DFT results

Within PBE, trigonal PbMgSeTe (P3m1) is found to have an atomic volume of 37.6 A^3/atom. Within MACE-MPA-0 (machine-learned potential), orthorhombic ordered CsTlBr$_{1.5}$Cl$_{1.5}$ (Fmm2) (+1.6% strain applied along the [010] axis) is found to have a strain energy per atom of 0.676 meV/atom and a stress along the uniaxial loading direction (positive for tension) of 0.336 GPa. orthorhombic ZrRu$_2$Nb$_2$N$_5$ (Imm2) was studied in PET-OMat-S (machine-learned potential), where its atomic volume equals 10.7 A^3/atom. Within rSCAN, W2ZrS6 (P3m1) (-1.5% biaxial strain in the (0001) plane) (remark: doubtful) is found to have a density of states N(E) averaged over approximately E$_F$ ± 0.2 eV of 0.111 states/eV per atom.